First-principles data

Crystal	Symmetry	Functional	Remark	Computed minimum vertical gap between the valence and conduction bands [eV]	Computed electronic band gap Eg with SOC included [eV]	Computed direct band gap with SOC [eV]
TlPmSe2O8	C2/m, monoclinic	HSE06 hybrid DFT	4f levels left out	5.66	5.39	5.62